DFT results

Calculations on Cd2Zn3S2Se3 (R3m) with LDA yield an effective mass of electrons of 0.07 m₀. Calculations on Be2Ge2PAs3 (C2) with r2SCAN yield an effective mass of electrons of 0.32 m₀. Calculations on tetragonal MgPb4Se4S (#79) with PBEsol yield an effective mass of electrons of 0.20 m₀. With r2SCAN, we obtain for trigonal AlGeTe3 (#162) an effective mass of electrons of 0.30 m₀. Calculations on monoclinic ordered Mg0.875Hg0.125S0.25Te0.75 (#6) with HLE16 yield an effective mass of electrons of 0.29 m₀. With r2SCAN, we obtain for trigonal CoCs2S2F (#164) (remark: doubtful: a label or description may not fit the structure that was computed) an effective mass of electrons of 1.03 m₀. With mBEEF, we obtain for monoclinic ordered AlP0.6As0.4 (#8) (remark: doubtful) an effective mass of electrons of 0.34 m₀. With MS2, we obtain for orthorhombic ordered Cd0.25Mg0.75S0.75Se0.25 (#38) an effective mass of electrons of 0.23 m₀. Calculations on Mg3Lu2ScN3O3 (C2/m) with PBEsol yield an effective mass of electrons of 0.18 m₀. Calculations on a 2D slab of trigonal AlAsSiS (#156) (2 ML) with rVV10 yield an effective mass of electrons of 0.75 m₀. Calculations on orthorhombic InScTe3 (#36) with HLE17 yield an effective mass of electrons of 0.56 m₀. With rSCAN, we obtain for orthorhombic Sc2RbF7 (#65) an effective mass of electrons of 2.51 m₀. With r2SCAN, we obtain for cubic PbF3 (#225) an effective mass of electrons of 0.47 m₀. Calculations on trigonal InSiS3 (#162) with r2SCAN yield an effective mass of electrons of 0.24 m₀. With HSE12s, we obtain for Ca2ZnO3 (Cmc21) an effective mass of electrons of 0.42 m₀. Calculations on rhombohedral BiLi2CsBr6 (#148) with r2SCAN+rVV10 yield an effective mass of electrons of 0.81 m₀. Calculations on triclinic CuBaO4 (#2) with LDA+U (remark: doubtful) yield an effective mass of electrons of 2.71 m₀. With HISS, we obtain for a 2D slab of triclinic In2SiS3 (#2) (1 layer thick) (remark: doubtful) an effective mass of electrons of 0.73 m₀. Calculations on rhombohedral Sb2ScAlO6 (#160) with LDA yield an effective mass of electrons of 0.53 m₀. Calculations on CsRb3Se12 (P1) with PBEsol (remark: doubtful: it relaxed to a cell whose proportions differ from the given one's by over 8%) yield an effective mass of electrons of 0.73 m₀. Calculations on monoclinic CdCaI4 (#12) with r2SCAN+D3(BJ)+SOC (remark: doubtful) yield an effective mass of electrons of 0.60 m₀. Calculations on monoclinic ordered CuMg0.5Zn0.5P2O7 (#5) with r2SCAN yield an effective mass of electrons of 1.74 m₀. Calculations on monoclinic HgSbTeI (#8) with r2SCAN yield an effective mass of electrons of 0.26 m₀. With r2SCAN, we obtain for tetragonal ordered CuIn2.5Ga0.5P2S2 (#121) an effective mass of electrons of 0.08 m₀.